Simulation summary

## Li2MgIn (Fm-3m), orientation-averaged, single crystal, diffuse surface scattering (p = 0)
r²SCAN+SOC + a Boltzmann size-effect model results
remark: not checked against measurements; its bulk resistivity comes from a calculation that missed its lab check
film resistivity ρ at t = 5 nm, T = 295 K: 20.2 micro-ohm cm
film resistivity ρ at t = 10 nm, T = 295 K: 14.8 micro-ohm cm
film resistivity ρ at t = 20 nm, T = 295 K: 11.8 micro-ohm cm
film resistivity ρ at t = 50 nm, T = 295 K: 10.1 micro-ohm cm

## RuAl (Pm-3m), in tension along [111], other stresses relaxed
r²SCAN results
remark: run without spin, though a magnetic state lies lower at the highest stress
stiffness of the softest long-wavelength acoustic mode at a tensile strain of 10%: 56.2 GPa
stiffness of the softest long-wavelength acoustic mode at a tensile strain of 12.5%: 40.2 GPa

## InGaZnO4 (amorphous, quench rate = 3 K/ps), In atom (neighbours O at 2.05, 2.10, 2.15, 2.17 and 2.37 Å; nearest metal Ga at 3.03 Å; 4.1 Å from the defect) at an O vacancy holding one H (charge 0; as H on metal; the missing O was bonded to 1 In, 1 Ga and 1 Zn; nearest metals Zn at 1.7 Å, In at 2.0 Å, Ga at 2.4 Å, Ga at 3.4 Å and Ga at 3.6 Å)
r²SCAN results
remark: a learned potential made the glass; this form is never the stable one in HSE06
s-like net spin within the atom's PAW radius: 0.002 electrons
p-orbital spin population in the atom's PAW sphere: -0.001 electrons
on-site d spin population (PAW sphere): 0.000 electrons

## tetragonal rutile SnO2, complex of N at the O position and N at the O position (N_O–N_O), most stable geometry for each charge state
HSE results
remark: the supercell may bias an open shell's anisotropy; not checked against measurements
strain derivative of the defect formation energy, dE_f/dε, for biaxial tension in the (001) plane, q = +2, EF at the VBM: -13 meV/%
strain derivative of the defect formation energy for uniaxial stress along [100] (tensile strain positive), charge state +2, EF at the VBM, minimum over defect orientations: -45 meV/%
max ∂E_form/∂ε for [100] uniaxial stress, tension positive, maximum taken over orientations, charge state q = +2, εF = VBM: 40 meV/%

## CsCl-type IrAl(110) with a thin melt-quenched SiC cap, layer coverage 43 nm⁻², mean over 2 configurations, surface supercell area 101 Å²
PBEsol+SOC + Boltzmann transport results
remark: the same calculation in r2SCAN missed its lab check on pure metals; a learned potential made the layer; a wider cell would probably scatter more
1 − p, with p the Fuchs specularity parameter (0 for specular reflection): 0.352
resistivity size-effect coefficient per surface, Δρ × t, thick-film limit, average over current directions: 15.25 μΩ cm nm
surface-scattering contribution to the resistivity–thickness product per surface, thick-film limit, current along [001]: 11.21 μΩ cm nm
surface-scattering contribution to the resistivity–thickness product per surface, thick-film limit, current along [1-10]: 19.17 μΩ cm nm

## amorphous In2O3, In atom (bonded to 5 O at 2.08 to 2.27 Å) (the lower in coupling of 2 such), quenched sample no. 2, free of defects
HSE06 on r²SCAN geometries results
remark: such values missed their lab check, which had only other elements; a learned potential made the glass
¹¹⁵In quadrupole coupling C_Q (eQV_zz/h): -179 MHz

## β-Si3N4(0001) with 6.0 F and 6.0 NH per nm², recoil ejection of SiF from the surface, center-of-mass impulse on SiF along the outward normal, with its Si atom 1.28 Å below the highest atom and 3 Si-N bonds to the substrate, cell area 1.50 nm², T = 0 K
RPBE on r²SCAN geometries results
remark: not checked against measurements
energy to remove a neutral SiF fragment to infinity without any relaxation: 11.87 eV

## monoclinic As2Se3, F interstitial defect (F_i), using elemental reference phases for the atomic chemical potentials
r²SCAN+rVV10 with HSE06 band edges results
remark: a lower state may be missing; not checked against measurements
defect formation energy E^f for a mid-gap Fermi level: -2.06 eV
thermodynamically stable charge state at EF = E_VBM + Eg/2: -1 e

## gas-phase ion-pair formation e⁻ + Ti(NH2)(NMe2) → Ti(NMe2)⁺ + NH2⁻ + e⁻
CCSD(T)//ωB97X-D3(BJ) results
remark: not checked against measurements; a structure keeps a stray imaginary mode
thermochemical threshold at 0 K: 9.44 eV

## NP-LaPdSn, at the r2SCAN equilibrium geometry, lattice constants ordered b < a < c
HSE results
ballistic conductance per unit area across the (001) plane: 0.285 ×10¹⁵ S/m²
ballistic conductance per unit area across the (100) plane: 0.305 ×10¹⁵ S/m²
ballistic conductance per unit area across the (010) plane: 0.448 ×10¹⁵ S/m²
ballistic conductance per unit area across the (110) plane: 0.408 ×10¹⁵ S/m²
ballistic conductance per unit area across the (101) plane: 0.309 ×10¹⁵ S/m²
ballistic conductance per unit area across the (011) plane: 0.421 ×10¹⁵ S/m²

## Cu (Fm-3m), Cl–vacancy complex, Cl coordination: 12 Cu, incl. E_f(vacancy), Cl source: HCl, H2 released
PBEsol on rescaled r²SCAN geometries results
remark: not checked against measurements
solution energy without ZPE correction: 2.56 eV
E_sol incl. r2SCAN ZPE: 2.53 eV

## surface reaction SiH2F* → SiHF* + H* on the Si-terminated IrSi(011) surface (axes b < a < c)
RPBE//rev-vdW-DF2 results
remark: no saddle, as the path falls straight to the products
barrier along the proposed path, relative to the adsorbed reactant: 0.33 eV